First-principles data

Formula & Symmetry & System & Functional & Remark & Result \\
\hline
hydrogenated amorphous silicon carbonitride (SiCN:H) with 39% H (modelled as Si36N22C28H54) & - & one CH4 molecule, at one cell's lowest site, centred 2.33 Å from the nearest atom of the undisturbed glass, closest contact H to H 2.15 Å & rev-vdW-DF2 on r2SCAN+rVV10 geometries & not checked against measurements; the glass is a bond-switching model & insertion energy (from the gas phase, negative when bound) -0.15 eV \\
K_i in amorphous Si$_2$N$_2$O & - & +1 charge state, Fermi level at the middle of the gap, averaged over supercells using the most stable site in each & r2SCAN+rVV10 on r2SCAN geometries & not checked against measurements; a learned potential made the glass; the guest binds to a flaw of the glass in some cells; the glass settled further in some cells & solution energy with bulk potassium as the reference state -1.67 eV; solution energy relative to a free K atom -2.58 eV \\
NiAl (nickel monoaluminide) & Pm$\bar{3}$m & O interstitial defect, most stable site without zero-point energy, O next to 2 Al and 2 Ni, O taken from H2O with release of H2 & DFT-r2SCAN & not checked against measurements & solution energy E$_{sol}$ excluding zero-point energy 1.94 eV \\
TiSi$_2$ (titanium disilicide) & Fddd & O at a vacancy trap on the Ti sublattice, O coordination: 2 Si, incl. E$_f$(V_Ti) vs. elemental Ti, O source: O$_2$ gas & PBEsol on rescaled r2SCAN geometries & not checked against measurements & solution energy E$_{sol}$ excluding zero-point energy 1.62 eV; ZPE-corrected solution energy (ZPE from r2SCAN) 1.64 eV \\
Al$_3$Sc (scandium trialuminide) & Pm$\bar{3}$m & Mn incorporated on the Sc sublattice & DFT-r2SCAN & not checked against measurements & heat of solution of manganese (references: bulk Mn and bulk Sc) 1.75 eV \\
Cu_i in amorphous AlN & - & -1 charge state, Fermi level at the middle of the gap, averaged over supercells using the most stable site in each & PBEsol on r2SCAN geometries & not checked against measurements; a learned potential made the glass & solution energy with bulk copper as the reference state 2.04 eV; solution energy relative to a free Cu atom -2.03 eV \\
carbon-doped oxide (SiCOH) with one CH3 for every three Si (amorphous Si$_{30}$C$_{10}$O$_{55}$H$_{30}$ model) & - & one H2 molecule, deepest energy well in a single cell, centered 2.97 Å from the closest atom of the undisturbed matrix, with a closest contact of 2.78 Å between H and O & PBE0-D3(BJ) on r2SCAN+rVV10 geometries & not checked against measurements; the glass is a bond-switching model & insertion energy (from the gas phase, negative when bound) -0.13 eV \\
Cu_i in amorphous Zn$_2$SiO$_4$ & - & +2 charge state, Fermi level at the middle of the gap, averaged over supercells using the most stable site in each & DD-PBE0 on r2SCAN geometries & not checked against measurements; a learned potential made the glass & solution energy relative to a free Cu atom -3.46 eV \\
Ti_i in amorphous Ti$_{42}$C$_{17}$N$_{41}$ & - & initially placed in the largest voids and relaxed, averaged over sites & DFT-r2SCAN & not checked against measurements; a learned potential made the glass & solution energy with bulk titanium as the reference state -2.03 eV \\
an extra Al atom in organosilicate glass (SiCOH) with two methyl groups to three Si & - & charge +2, Fermi level at mid-gap, mean over cells' lowest sites & PBEsol on r2SCAN geometries & not checked against measurements; the glass is a bond-switching model & solution energy with bulk aluminum as the reference state 3.50 eV; solution energy relative to a free Al atom -0.30 eV \\
Al_i in amorphous La$_2$Si$_2$O$_7$ & - & +2 charge state, Fermi level at the middle of the gap, averaged over supercells using the most stable site in each & HSE06 on r2SCAN geometries & not checked against measurements; a learned potential made the glass; charge or spin leaves the guest in some cells & solution energy relative to a free Al atom -4.96 eV \\
Ti5Si3 & P63/mcm & Ta on Ti's site, the lowest of the inequivalent sites & RPBE on r2SCAN geometries & not checked against measurements & heat of solution of tantalum (references: bulk Ta and bulk Ti) 0.30 eV \\
an extra Cu atom in amorphous Si2N2O & - & charge +2, Fermi level at mid-gap, mean over cells' lowest sites & DD-PBE0 on r2SCAN geometries & not checked against measurements; a learned potential made the glass; the guest binds to a flaw of the glass in some cells; the glass settled further in some cells & solution energy relative to a free Cu atom 0.53 eV \\
Ru_i in amorphous Al$_3$O$_3$N & - & +3 charge state, Fermi level at the middle of the gap, averaged over supercells using the most stable site in each & DFT-r2SCAN & not checked against measurements; a learned potential made the glass & solution energy with bulk ruthenium as the reference state 5.04 eV; solution energy relative to a free Ru atom -1.23 eV \\
W (tungsten) & Im$\bar{3}$m & B–vacancy complex, B coordinated by 5 W, vacancy formation energy included, relative to α-rhombohedral boron & r2SCAN+rVV10 on rescaled r2SCAN geometries & not checked against measurements & solution energy E$_{sol}$ excluding zero-point energy 2.95 eV \\
amorphous SiO$_2$ containing one OH for every six silicon atoms (simulated as Si$_{36}$O$_{75}$H$_6$) & - & one He atom, deepest energy well in a single cell, centered 2.98 Å from the closest atom of the undisturbed matrix, with a closest contact of 2.98 Å between He and O & r2SCAN+rVV10 & not checked against measurements; the glass is a bond-switching model & insertion energy (from the gas phase, negative when bound) -0.04 eV; ZPE correction to the solution energy 0.01 eV \\
V2AlC & P63/mmc & H trapped at a vacancy of V, H next to 3 V, one Al atom moved from its own site to a site of V, including the vacancy's formation, H taken from H2 gas, removed V referred to the pure element & DFT-r2SCAN & not checked against measurements & solution energy E$_{sol}$ excluding zero-point energy 3.41 eV; solution energy E$_{sol}$ including zero-point energy 3.48 eV \\
Ti$_2$N (dititanium nitride) & P4$_2$/mnm & Si incorporated on the Ti sublattice, chemical potentials bounded by the elemental phases or spontaneous vacancy formation, competing compounds not considered & DFT-r2SCAN & not checked against measurements & heat of solution of bulk silicon at the Ti-rich limit 3.40 eV; heat of solution of bulk silicon at the N-rich limit 1.20 eV \\
NiSi (nickel monosilicide) & Pnma & Au interstitial defect & DFT-r2SCAN & not checked against measurements; it pushes an atom of Ni off its site & impurity formation energy of Au with μ_Au = E$_{bulk}$(Au) 2.28 eV \\
porous organosilica glass (SiCOH) with Me/Si = 2/3 (simulation cell: Si$_{27}$C$_{18}$O$_{45}$H$_{54}$) & - & one Kr atom, deepest energy well in a single cell, centered 2.71 Å from the closest atom of the undisturbed matrix, with a closest contact of 3.07 Å between Kr and H & r2SCAN on r2SCAN+rVV10 geometries & not checked against measurements; the glass is a bond-switching model & insertion energy (from the gas phase, negative when bound) -0.05 eV \\
PSG with a 1:8 P:Si atomic ratio (modeled as Si$_{32}$P$_4$O$_{74}$) & - & one Cl2 molecule, deepest energy well in a single cell, centered 2.89 Å from the closest atom of the undisturbed matrix, with a closest contact of 3.06 Å between Cl and O & r2SCAN+rVV10 & not checked against measurements; the glass is a bond-switching model & insertion energy (from the gas phase, negative when bound) -0.42 eV; ZPE correction to the solution energy 0.02 eV \\
atomic Ru incorporated interstitially in a-C:H ([H] = 36 at.%) & - & +1 charge state, Fermi level at the middle of the gap, averaged over supercells using the most stable site in each & HSE06 on r2SCAN geometries & not checked against measurements; the glass is a bond-switching model & solution energy relative to a free Ru atom -2.34 eV \\
an extra Ta atom in amorphous Ta2N & - & relaxed from the largest voids, mean over sites & PBEsol on r2SCAN geometries & not checked against measurements; a learned potential made the glass; the glass settled further at some sites & solution energy with bulk tantalum as the reference state -0.13 eV \\
W2C & P-31m & Ru on W's site, rich limits set by the pure elements or spontaneous vacancies, ignoring other compounds & PBEsol on r2SCAN geometries & not checked against measurements & heat of solution of bulk ruthenium at the W-rich limit 0.66 eV; heat of solution of bulk ruthenium at the C-rich limit 0.55 eV \\
CoSi (cobalt monosilicide) & P2$_1$3 & O at a vacancy trap on the Si sublattice, O adjacent to 1 Si and 3 Co, including the cost of creating the Si vacancy, relative to gas-phase O$_2$ and pure silicon & DFT-r2SCAN & not checked against measurements & solution energy E$_{sol}$ excluding zero-point energy 1.88 eV; solution energy E$_{sol}$ including zero-point energy 1.92 eV \\
VN (vanadium mononitride) & P$\bar{6}$m2 & Al incorporated on the vanadium sublattice, chemical potentials bounded by the elemental phases or spontaneous vacancy formation, competing compounds not considered & PBEsol on r2SCAN geometries & not checked against measurements; a structure wasn't relaxed in its final electronic state & heat of solution of bulk aluminum at the V-rich limit 2.50 eV; heat of solution of bulk aluminum at the N-rich limit -0.26 eV \\
TiN (titanium mononitride) & Fm$\bar{3}$m & Al incorporated on the N sublattice & RPBE on r2SCAN geometries & not checked against measurements & Al impurity formation energy, referenced to bulk Al and N$_2$ 7.91 eV \\
interstitial Mg in a-SiCN:H with 39 at.% H & - & +2 charge state, Fermi level at the middle of the gap, averaged over supercells using the most stable site in each & HSE06 on r2SCAN geometries & not checked against measurements; the glass is a bond-switching model; the glass settled further in some cells & solution energy relative to a free Mg atom -0.23 eV \\
interstitial Ru in a-SiCN:H with 39 at.% H & - & -1 charge state, Fermi level at the middle of the gap, averaged over supercells using the most stable site in each & r2SCAN+rVV10 on r2SCAN geometries & not checked against measurements; the glass is a bond-switching model & solution energy with bulk ruthenium as the reference state 2.86 eV; solution energy relative to a free Ru atom -3.81 eV \\
a-SiOC (9 at.% C, H-free, Si$_{42}$C$_{10}$O$_{64}$ supercell) & - & one H2O molecule, deepest energy well in a single cell, centered 2.31 Å from the closest atom of the undisturbed matrix, with a closest contact of 1.82 Å between H and O & r2SCAN on r2SCAN+rVV10 geometries & not checked against measurements; the glass is a bond-switching model; for the intact gas, which may also react with the glass & insertion energy (from the gas phase, negative when bound) -0.58 eV \\
Al_i in amorphous LaAlO$_3$ & - & +3 charge state, Fermi level at the middle of the gap, averaged over supercells using the most stable site in each & HSE06 on r2SCAN geometries & not checked against measurements; a learned potential made the glass & solution energy relative to a free Al atom -7.12 eV \\
Ru (ruthenium metal) & P6$_3$/mmc & substitutional Ag & DFT-r2SCAN & not checked against measurements & impurity formation energy of Ag with μ_Ag = E$_{bulk}$(Ag) 2.00 eV \\